With HSEsol, we obtain for a free-standing 2D crystal of SnGeBi4Te8 (uniaxial strain of -1% in the sheet plane, transverse to the shortest primitive vector) (remark: doubtful: the k-points may have missed a band edge, or a crossing of bands) an ionization potential of 5.32 eV.
Calculations on a free-standing 2D crystal of InScSTe2 (-1% in-plane biaxial strain) with DFT-LDA (remark: doubtful) yield an ionization potential of 4.93 eV.